Computed values

hydrogenated a-SiCN containing 21 atom % H (Si46N32C26H28 supercell), reaction Si-C + H2O → Si-OH + H-C of one molecule with one Si-C bond, at one 1.9 Å bond picked as typical, with the attacked Si bonded to 2 N and 2 C, and the leaving C to 2 H and 2 Si at angles of 107°, 110° and 112° to the bond; r2SCAN on r2SCAN+rVV10 geometries (remark: barely checked against measurements; the glass is a bond-switching model; other bonds change too; this glass's gap and easiest reactions may be those of defects; probably about 0.2 eV too low, to judge by coupled cluster on molecules; includes the molecule's move from another atom, where it may react more easily); barrier height from the molecule's lowest-energy configuration adjacent to the bond: 1.46 eV